First-principles data

DFT-HSE06 run on monoclinic hafnium oxide, nearest-neighbor Ti_Hf–Mg_Hf pair, minimum-energy configuration at every charge state (remark: not checked against measurements) finished: formation enthalpy change ΔH_f of the defect (q = -2, E_F = E_VBM) at -1.5% hydrostatic volumetric strain = -42 meV, formation enthalpy change ΔH_f of the defect (q = -2, E_F = E_VBM) at +1.5% hydrostatic volumetric strain = 64 meV, ΔE_form (-2% biaxial strain, (001) plane, q = -2, E_F at VBM) = -82 meV, ΔE_form (+2% biaxial strain, (001) plane, q = -2, E_F at VBM) = 64 meV, strain-induced shift in formation energy for charge state q = -2 with E_F at the valence band maximum, uniaxial stress along [100], ε = -1% = 58 meV, strain-induced shift in formation energy for charge state q = -2 with E_F at the valence band maximum, uniaxial stress along [100], ε = +1% = -55 meV
r2SCAN+rVV10 run on Mo(110) (clean), band of the symmetric stretch of H bonded to Mo and Si (mixed with the antisymmetric stretch of H bonded to Mo and Si; 2 modes per cell) at the reacting site after the step SiH3(NiPr2) → SiH3* + NiPr2*, 1.1 nm² per periodic cell (remark: not checked against measurements; the product may have lower forms) finished: integrated IR absorption intensity per cell, polarised along the surface normal = 13 km/mol
DFT-HSE06 run on interstitial oxygen near the interface of an Al2O3 layer on Ga-terminated GaAs(001), 0.7 Å into the GaAs from interface 2, the lower cation-terminated (001) face of GaAs against Al2O3, bonded to 4 Al at charge 0, bonded to 2 Al at charge -2 (remark: one site in one model; its depth differs with its charge) finished: net spin moment, q = -2 = 0.00 μB, nearest-neighbour distance of the O atom (O–Al), q = -2 = 1.732 Å, q_IAO(O), charge state -2 = -0.95 e
HSE06 on r2SCAN geometries run on amorphous In2O3, In atom (bonded to 5 O; to 4 O without the defect; 2.80 Å from the defect) at interstitial H (charge -1; as a hydroxyl; nearest metals In at 2.5 Å, In at 2.6 Å, In at 2.8 Å, In at 2.9 Å and In at 3.3 Å) (remark: such values missed their lab check, which had only other elements; a learned potential made the glass; it may ionize in a larger cell; metals trap two of the electrons, and in HSE06 such forms are almost never as stable as charge +1) finished: ¹¹⁵In NMR quadrupolar coupling parameter C_Q = -198 MHz